Simulation summary

AlHF2 adsorbed on Mo(110) was studied in detailed balance with unit sticking on rev-vdW-DF2 (remark: this method missed its lab check on binding energies; a bond is so stretched that an adsorbate may be little more than its pieces), where its log10 of the desorption rate constant in s⁻¹ (200 °C) equals -8.9, its log10 of the desorption rate constant in s⁻¹ (300 °C) equals -4.5 and its log10 of the desorption rate constant in s⁻¹ (400 °C) equals -1.5.